Calculated properties

TiMo3Se8 [P-6m2], neutral Ti interstitial, 36-atom cell; r2SCAN+D3(BJ) (remark: doubtful: the cells may differ in a second way, such as a distortion that only some of them made, so their differences needn't come from the stated change); density of states within about 0.4 eV of the Fermi energy 0.363 states/eV per atom
Ta2WMoSe8 [P1], sulfur at the selenium position (site 7 of 8), 1 in every 16 substituted; r2SCAN+rVV10 (remark: doubtful: the cells may differ in a second way, such as a distortion that only some of them made, so their differences needn't come from the stated change); density of states within about 0.4 eV of the Fermi energy 0.386 states/eV per atom
FeIr4Al3 [P4/mmm], neutral Fe vacancy, 32-atom cell; vdW-DF-cx; density of states within about 0.4 eV of the Fermi energy 0.319 states/eV per atom; spin polarisation of the electronic states near the Fermi level -18.18 %; net spin magnetisation per cell 12.54 μ_B; largest single-site spin moment (m_max) 3.125 μ_B
cubic Nb3Sn, silver at the niobium position, 1 in every 24 substituted; PBEsol; density of states within about 0.4 eV of the Fermi energy 0.952 states/eV per atom